Computed values

HSE06 on r²SCAN geometries run on gallium arsenide (space group No. 186), IDB*-type inversion domain boundary on the (112̄0) plane, periodic images 30 Å apart (remark: not checked against measurements; a shift away from the gap comes only from the repetition) finished: calculated band-gap shrinkage = -0.043 eV, valence band edge shift with respect to the perfect crystal = -0.016 eV, conduction-band-edge shift with respect to the defect-free crystal, ΔE_CBM = 0.027 eV
HSE06 on r²SCAN geometries run on gallium phosphide (space group No. 216), intrinsic SF on (111), 2% biaxial tensile strain in the plane, periodic repeat of 44 Å (remark: not checked against measurements; a shift away from the gap comes only from the repetition) finished: calculated band-gap shrinkage = 0.128 eV, valence band edge shift with respect to the perfect crystal = -0.009 eV, conduction-band-edge shift with respect to the defect-free crystal, ΔE_CBM = -0.138 eV
HSE06 on r²SCAN geometries run on boron arsenide (space group No. 216), (110) antiphase boundary, after in-plane rigid-body translation from the ideal structure, 3% compressive strain normal to the plane, including work against the constant stress, fault spacing 30 Å (remark: not checked against measurements) finished: calculated band-gap shrinkage = 0.307 eV, valence band edge shift with respect to the perfect crystal = 0.023 eV, conduction-band-edge shift with respect to the defect-free crystal, ΔE_CBM = -0.284 eV, calculated band gap of the perfect crystal = 1.530 eV
TASK on r²SCAN geometries run on InAs (space group F-43m), intrinsic stacking fault on (111), repeated every 49 Å (remark: not checked against measurements; a shift away from the gap comes only from the repetition) finished: calculated band-gap shrinkage = -0.005 eV, valence band edge shift with respect to the perfect crystal = 0.008 eV, conduction-band-edge shift with respect to the defect-free crystal, ΔE_CBM = 0.012 eV
r²SCAN run on zinc sulfide (space group No. 186), IDB*-type inversion domain boundary on the (112̄0) plane, sheared in-plane away from the ideal structure, repeat length 30 Å (remark: not checked against measurements; a shift away from the gap comes only from the repetition) finished: calculated band-gap shrinkage = -0.016 eV, valence band edge shift with respect to the perfect crystal = 0.002 eV, conduction-band-edge shift with respect to the defect-free crystal, ΔE_CBM = 0.018 eV
TASK on r²SCAN geometries run on zinc telluride (space group No. 216), intrinsic SF on (111), εzz = −3% (z ∥ plane normal), enthalpy at the corresponding fixed σzz, repeat distance 48 Å (remark: not checked against measurements; a shift away from the gap comes only from the repetition) finished: calculated band-gap shrinkage = 0.091 eV, valence band edge shift with respect to the perfect crystal = -0.010 eV, conduction-band-edge shift with respect to the defect-free crystal, ΔE_CBM = -0.100 eV
HSE06 on r²SCAN geometries run on BeO (space group P63mc), I2 stacking fault on (0001), under 2% tensile biaxial strain in the plane, repeated every 48 Å (remark: not checked against measurements) finished: calculated band-gap shrinkage = 0.091 eV, valence band edge shift with respect to the perfect crystal = 0.030 eV, conduction-band-edge shift with respect to the defect-free crystal, ΔE_CBM = -0.061 eV, calculated band gap of the perfect crystal = 9.124 eV
TASK on r²SCAN geometries run on aluminum arsenide (space group No. 216), extrinsic-type stacking fault on the (111) plane, periodic images 52 Å apart (remark: not checked against measurements; a shift away from the gap comes only from the repetition) finished: calculated band-gap shrinkage = -0.014 eV, valence band edge shift with respect to the perfect crystal = 0.020 eV, conduction-band-edge shift with respect to the defect-free crystal, ΔE_CBM = 0.034 eV
TASK on r²SCAN geometries run on BN (space group P63mc), inversion domain boundary of Holt's type on (10-10), repeated every 31 Å (remark: not checked against measurements) finished: calculated band-gap shrinkage = 2.124 eV, valence band edge shift with respect to the perfect crystal = 1.411 eV, conduction-band-edge shift with respect to the defect-free crystal, ΔE_CBM = -0.713 eV
HSE06 on r²SCAN geometries run on cadmium telluride (space group No. 216), CTB on (111), rotational twin, εzz = +3% (z normal to the twin plane), with the work term at that fixed stress included, one twin every 35 Å (remark: not checked against measurements; a shift away from the gap comes only from the repetition) finished: calculated band-gap shrinkage = -0.002 eV, valence band edge shift with respect to the perfect crystal = 0.002 eV, conduction-band-edge shift with respect to the defect-free crystal, ΔE_CBM = 0.004 eV
HSE06 on r²SCAN geometries run on aluminum antimonide (space group No. 216), (110) antiphase boundary, sheared in-plane away from the ideal structure, repeat length 30 Å (remark: not checked against measurements) finished: calculated band-gap shrinkage = 0.354 eV, valence band edge shift with respect to the perfect crystal = 0.281 eV, conduction-band-edge shift with respect to the defect-free crystal, ΔE_CBM = -0.073 eV, calculated band gap of the perfect crystal = 1.768 eV
HSE06 on r²SCAN geometries run on indium nitride (space group No. 186), IDB*-type inversion domain boundary on the (101̄0) plane, εzz = −3% (z ∥ plane normal), enthalpy at the corresponding fixed σzz, repeat distance 30 Å (remark: not checked against measurements; a shift away from the gap comes only from the repetition) finished: calculated band-gap shrinkage = -0.019 eV, valence band edge shift with respect to the perfect crystal = 0.001 eV, conduction-band-edge shift with respect to the defect-free crystal, ΔE_CBM = 0.020 eV
TASK on r²SCAN geometries run on indium antimonide (space group No. 216), intrinsic SF on (111), normal strain of +3% across the plane (positive = tensile), σ⊥ held at the resulting value and its work included, one per 43 Å in a periodic cell (remark: not checked against measurements; a shift away from the gap comes only from the repetition) finished: calculated band-gap shrinkage = -0.006 eV, valence band edge shift with respect to the perfect crystal = 0.007 eV, conduction-band-edge shift with respect to the defect-free crystal, ΔE_CBM = 0.013 eV
r²SCAN run on indium phosphide (space group No. 186), (0001) I3 (T2) stacking fault, periodic images 55 Å apart (remark: not checked against measurements; a shift away from the gap comes only from the repetition) finished: calculated band-gap shrinkage = 0.011 eV, valence band edge shift with respect to the perfect crystal = -0.003 eV, conduction-band-edge shift with respect to the defect-free crystal, ΔE_CBM = -0.014 eV
TASK on r²SCAN geometries run on cadmium sulfide (space group No. 186), IDB*-type inversion domain boundary on the (112̄0) plane, periodic images 30 Å apart (remark: not checked against measurements; a shift away from the gap comes only from the repetition) finished: calculated band-gap shrinkage = -0.014 eV, valence band edge shift with respect to the perfect crystal = 0.011 eV, conduction-band-edge shift with respect to the defect-free crystal, ΔE_CBM = 0.025 eV
HSE06 on r²SCAN geometries run on gallium antimonide (space group No. 216), CTB on (111), rotation twin, +2% biaxial in-plane strain (tension positive), recurring with a period of 35 Å (remark: not checked against measurements; a shift away from the gap comes only from the repetition) finished: calculated band-gap shrinkage = -0.005 eV, valence band edge shift with respect to the perfect crystal = 0.001 eV, conduction-band-edge shift with respect to the defect-free crystal, ΔE_CBM = 0.006 eV